DFT results

| compound | symmetry | system | functional | remark | result |
|---|---|---|---|---|---|
| MoO2 on the Si-precovered (16.9 atoms nm⁻²), Si-terminated tetragonal MoSi2(112) surface | - | surface cell area 1.24 nm² | rev-vdW-DF2 | this method missed its lab check on clean surfaces; the surface itself rearranges; the layer rearranges into a lower form than its reference; the layer has a lower arrangement that the search missed | adsorption energy E_ads (negative = bound) -6.25 eV; weakening of adsorption relative to the clean surface (positive if weaker) -0.18 eV |
| ZrBr4 adsorbed on Si-terminated ZrSi2(021) (axes c < a < b) | - | - | rev-vdW-DF2 | this method missed its lab check on binding energies | harmonic Gibbs free energy of adsorption at 10 Pa and 200 °C -0.36 eV; harmonic Gibbs free energy of adsorption at 10 Pa and 300 °C -0.08 eV; harmonic Gibbs free energy of adsorption at 10 Pa and 400 °C 0.19 eV |
| the reaction TiF4(g) + 3/2 Si2Cl6(g) + 9/2 H2(g) → TiSi2(s) + SiF4(g) + 9 HCl(g) | - | - | RPBE//rev-vdW-DF2 | this method missed its lab check, putting depositions too far uphill | reaction energy (electronic) 5.51 eV; reaction Gibbs energy at 200 °C with all gaseous species at partial pressures of 1 bar 3.48 eV; reaction Gibbs energy at 300 °C with all gaseous species at partial pressures of 1 bar 3.07 eV; reaction Gibbs energy at 400 °C with all gaseous species at partial pressures of 1 bar 2.65 eV |
| Mn at the [1-10]-tilt Σ3 (111) symmetric grain boundary in bcc Mo | - | substitutional at Mo site, 5.82 solute atoms/nm² | LDA | the functionals differ on the solute's moment | Mn dopant magnetic moment 0.00 μB |
| coherently strained Al on Pt(100) | - | 3 ML thick | r²SCAN+rVV10 | - | surface work function 4.47 eV; min. distance, first deposited layer to substrate platinum atoms 2.56 Å; Bader charge per atom in the first layer 1.45 e; abs(ms) per atom in the topmost layer, Hirshfeld partitioning 0.00 μB |
| H-adsorbed InP(110) (θ = 10.9 H/nm², initially adsorbate-free surface) | - | 1.47 nm² surface cell | r²SCAN+rVV10 | a rebuilt layer, which a real surface needn't reach; from a provisional projection | pre-modification mean ICOHP of the back bonds to In that survive, at surface P that becomes bonded to 1 added H -4.69 eV; post-modification mean ICOHP of surviving back bonds to In at surface P bonded to 1 added H -4.32 eV |
| wurtzite-phase Al0.75Sc0.25N in which arsenic occupies 2.08% of the anion positions | - | no applied stress, one SQS realization with cell contents Al36Sc12N47As, uniformly poled (one domain) | r²SCAN | not checked against measurements | 33 component of the piezoelectric stress tensor e 2.09 C/m2; 31 component of the piezoelectric stress tensor e -0.65 C/m2; 15 component of the piezoelectric stress tensor e -0.24 C/m2; effective piezoelectric stress coefficient e31,f of a clamped film -1.65 C/m2 |
| amorphous phase of Al2SiO5 | - | reaction Al-O + HF → Al-F + H-O of one molecule with one Al-O bond, representative scissile bond of 1.75 Å, attacked Al center 4-fold coordinated by O, departing O 3-fold by Al, angled 93° and 146° from that bond | r²SCAN+rVV10 | a learned potential made the glass | zero-point contribution to the precursor-state energy (referenced to the gas-phase molecule and pristine glass) 0.06 eV |
| HfZrO4 | Cmmm, #65 | Fe_Hf | r²SCAN with HSE06 band edges | a further charge may be stable; this method missed its lab check | max. stable charge state q 1 e |
| reaction TaCp(CO)4* + H* → Ta(CO)4* + CpH* on Al-terminated Al3Ta(110) | - | - | RPBE//rev-vdW-DF2 | the surface itself rearranges; only an estimate, as no saddle converged | Ea relative to separately adsorbed reactants 1.94 eV |
| sphalerite ZnTe | - | Mg_i | r²SCAN+rVV10 with HSE06 band edges | a lower state may be missing; the guest may have taken a host atom's site; such peaks were too low in GaN | Eem (radiative e⁻ capture, initial charge +1) 1.01 eV |
| Si0.5Ge0.5(100)-(2×1), with one H on each dimer atom | - | surface Ge atom (bonded to 2 H and 2 Si; 0.1 Å above the adsorbate-free surface's top heavy atom) beside reacted F2 (split into 2 × F (on Si)), coverage 0.82 per nm² | r²SCAN on r²SCAN+rVV10 geometries | one random arrangement of the alloy; other products may be lower | ground-state partial charge on Ge from Bader analysis 0.39 e; Bader charge on Ge in the core-hole state, including the charge of the hole -0.04 e |
| Mo(NH3)F3* → MoF3* + NH3* on the Mo/N-terminated β-Mo2N(001) surface | - | - | r²SCAN+rVV10//rev-vdW-DF2 | the same calculation in rev-vdW-DF2 missed its lab check; may include the slab's own magnetism | Ea from the adsorbed reactant 0.72 eV |
| H⁺ release from [Fe(NH2OH)(H2O)5]³⁺ to form [Fe(NH2O)(H2O)5]²⁺ in aqueous solution | - | ligand, in any protonation state: hydroxylamine | r²SCAN-D4/SMD//B3LYP-D4 with 12 explicit outer waters | the same calculation in ωB97M-V/SMD missed its lab check; the method's mean absolute error on like measurements is 2.6 log units; a ligand is largely a radical, so the oxidation state is only formal | pKa value at 25 °C 7.6 |
| pair of neutral F and Y atoms in vacuum | - | lowest state found, referenced to the free atoms | scalar-relativistic r²SCAN | not checked against measurements | interaction energy ΔE_int at 1.6 Å -4.666 eV |
| aqueous cleavage of the Si-O bond of Si(CH2CH2CF3)(OH)2-OSiH3 (a cluster model of a low-k film or a silane's monolayer) by F⁻ | - | 3 extra explicit H2O, [etchant] = 1 M, associative pathway | ωB97M-V/SMD//B3LYP-D4 | this method missed its lab check | Gibbs energy change ΔG for forming the prereaction complex from the separated reactants at 25 °C 20.4 kJ/mol; Gibbs free energy of the first transition state (Si-F bond formation) relative to the separated reactants at 25 °C 44.4 kJ/mol; free energy ΔG of the reaction intermediate referenced to infinitely separated reactants (adduct, 25 °C) 39.1 kJ/mol; ΔG‡(TS2) with respect to the separated reactants for Si–O bond scission at 25 °C 64.1 kJ/mol; G(product complex) − G(separated reactants) at 25 °C 40.4 kJ/mol |
| reaction 1/2 [RuF5]2(g) + 5/3 SiH3CH3(g) → Ru(s) + 5/3 SiF3CH3(g) + 5/2 H2(g) | - | - | optB88-vdW//rev-vdW-DF2 | this method missed its lab check, putting depositions too far uphill | reaction energy (electronic) -10.17 eV; reaction Gibbs energy at 200 °C with all gaseous species at partial pressures of 1 bar -11.30 eV; reaction Gibbs energy at 300 °C with all gaseous species at partial pressures of 1 bar -11.52 eV; reaction Gibbs energy at 400 °C with all gaseous species at partial pressures of 1 bar -11.74 eV |
| an isolated pair of neutral Rh and Pb atoms | - | lowest electronic state found, spin-unrestricted | scalar-relativistic Hartree-Fock | unlike r2SCAN's | net number of unpaired spins at a separation of 0.5 Å 3; net number of unpaired spins at a separation of 1.4 Å 3 |
| metal-insulator-metal stack of monoclinic (001) HfO2 with (111) TiN electrodes | - | N atom (bonded to 6 Ti at 2.10 to 2.18 Å; 3.6 Å into the electrode from the electrode's outer plane) in a stack | r²SCAN | one small model of the interface | Bader partial charge q of nitrogen (ground state) -1.82 e |
| monoclinic HfO2 | - | C_i, spin state with total moment 1 μB for defect charge +3 and 0 μB for defect charge +2, metastable form of the defect at charge +2 | HSE06 | one charge is never the lowest (negative U); such barriers missed their lab check, and real ones can be far lower | height of the crossing point above the initial-state minimum in the configuration coordinate diagram, electron capture at q = +3 0.47 eV; Marcus barrier for electron capture in charge state +3 0.30 eV |
| MeNH2 adsorbed on hydroxylated anatase TiO2(001), with 4.7 terminal OH per nm² | - | molecularly adsorbed at 0.78 per nm² | r²SCAN+rVV10 | the real surface's reconstruction is left out; at best metastable, as a reacted form is lower in r2SCAN+rVV10 | q_ads (Bader, net) 0.15 e; vacuum energy level shift on adsorption -0.59 eV |
| MFM capacitor at 0 V (ferroelectric: tetragonal P4mm PbTiO3 (001), both electrodes: Pd (001)) | - | 17 cation planes thick, ending in PbO, fcc Pd strained to fit the film, abrupt single-domain model, at the interface that the polarization points toward | r²SCAN+rVV10 | not checked against measurements | interface distance d from the film's terminal cations to the electrode's first atomic layer 2.50 Å; first-layer buckling of the electrode 0.19 Å; total Bader charge in the interface-side half of the electrode slab -1.56 e/nm²; average Bader charge of the film's outermost O atoms -1.16 e; maximum protrusion of film oxygen beyond the film's outermost cations -0.40 Å |
| a-SiO2 with Si-CH3 species at an areal density of 4.1 nm⁻² | - | etch step (*O)3Si(CH3) + HF(g) + HF(g) → (*O)3SiF + CH4(g) + HF(g) (HF replacing CH3, with a second HF as the proton's relay), surface Si with pre-reaction bonds to O of 1.62, 1.64 and 1.67 Å and to C of 1.85 Å, of which the 1.85 Å one breaks, lateral cell area 1.45 nm² | rev-vdW-DF2//r²SCAN+rVV10 | not checked against measurements; one patch of a glass that a learned potential made; one site of one small amorphous model | co-adsorption energy of the two reactant molecules (negative if bound) -0.88 eV |
| a-In–Ga–Zn–O with cation ratio In:Ga:Zn = 3:1:2 | - | In atom (bonded to 5 O at 2.05 to 2.34 Å), defect-free, melt-quenched sample 7 | LAK on r²SCAN geometries | such values missed their lab check, which had only other elements; a learned potential made the glass; the sign means little, as η is near 1 | ¹¹⁵In NMR quadrupolar coupling parameter C_Q -156 MHz |